Calculations on a neutral Zr vacancy (Vac$_{Zr}$) in C15 ZrV$_2$ in Fd$\bar{3}$m (24-site supercell) with PBEsol yield a density of electronic states g(E) within roughly 0.4 eV on either side of the Fermi level of 1.504 states/eV per atom.

With PBE, we obtain for MoB-type WB (110) (d$_{slab}$ = 4.4 Å) a density of electronic states g(E) within roughly 0.4 eV on either side of the Fermi level of 0.424 states/eV per atom.

With PBE, we obtain for beta-TiBr3 in P63/mcm a density of electronic states g(E) within roughly 0.4 eV on either side of the Fermi level of 0.505 states/eV per atom, a spin polarization near the Fermi level of 22.68 % and a maximum spin magnetic moment on a single atom of 0.107 Bohr magnetons.

Calculations on a neutral interstitial Cu atom (Cu$_{i}$) in trigonal Ga$_2$AsSb in P3m1 (36-site supercell) with AM05 yield a density of electronic states g(E) within roughly 0.4 eV on either side of the Fermi level of 0.169 states/eV per atom.

With PBE, we obtain for a neutral Sn vacancy (VSn) in rhombohedral AgSnSe$_2$ in R$\bar{3}$m (28-site supercell) a density of electronic states g(E) within roughly 0.4 eV on either side of the Fermi level of 0.369 states/eV per atom.

Calculations on a neutral C vacancy (site 1 of 3) in Ge3Si2C3 in P3m1 (32-atom cell) with PBE yield a density of electronic states g(E) within roughly 0.4 eV on either side of the Fermi level of 0.180 states/eV per atom.

Calculations on monoclinic Au$_9$HgSn$_2$ in C2 with RPBE+D3 yield a density of electronic states g(E) within roughly 0.4 eV on either side of the Fermi level of 0.298 states/eV per atom.

Calculations on cubic perovskite SrNbO3 in Pm-3m with PBE yield a density of electronic states g(E) within roughly 0.4 eV on either side of the Fermi level of 0.239 states/eV per atom.